Computed values

When Y2NiPt3Si4 (yttrium nickel platinum silicide) in P-4m2 is calculated with r²SCAN, the mean atomic volume is 17 Å3/atom.